ZnCdSe2 (space group No. 115), neutral Cd vacancy, 32-atom cell, chemical potentials of the pure elements by LDA -> defect formation enthalpy ΔH_f 3.05 eV
TiZrBa2O6 (space group No. 99) by PW91 -> atomic volume 14.3 A^3/atom
TaMnIrAl (space group F-43m) by SevenNet-l3i5 (machine-learned potential) -> B_0 185 GPa
NiCoZr2Si4 (space group No. 6), Zr-site Hf (next to 2 Ni, 7 Si and 4 Zr), doped with 25% hafnium by r²SCAN -> mean density of states in a window of roughly ±0.4 eV centred on E_F 0.359 states/eV per atom
Al2GaB3N6 (space group No. 8), neutral B vacancy (site 2 of 3), 36 atoms/cell by GGA-PBEsol -> mean radial displacement of the defect's first coordination shell (positive outward) 0.328 angstrom, maximum change in position of a host atom 0.376 angstrom
C40 TaSi2 (space group P6222), (0001) surface, 6.6 Å film by GGA-PBEsol -> E_surf 2.60 J/m^2
anti-NiAs-type rhodium monoboride, (10-10) slab, 5.8 Å thin film by GGA-PBEsol (remark: doubtful) -> mean density of states in a window of roughly ±0.2 eV centred on E_F 0.244 states/eV per atom
calcite-type zinc carbonate by PBE+U -> ε(0) 11.1; vs experimental value: static permittivity = 9.5 (smithsonite)
Hf2N2O (space group C2/c) by SevenNet-l3i5 (machine-learned potential) -> formation energy from the elements -2.22 eV/atom
NiLaBN (space group No. 129) by GGA-PBE -> mean density of states in a window of roughly ±0.2 eV centred on E_F 0.394 states/eV per atom
Li3Ga2 (space group R-3m), (0001) surface, 13.8 Å film by WC (remark: doubtful: it includes the strain energy of another functional's geometry) -> E_surf 1.93 J/m^2
ZrTiN2 (space group R-3m), (11-20) surface, 6.3 Å film by GGA-PBE -> mean distance to the closest neighbouring atom 2.044 angstrom, film thickness measured between the outermost atomic centers 4.596 angstrom, shortest interatomic contact 1.964 angstrom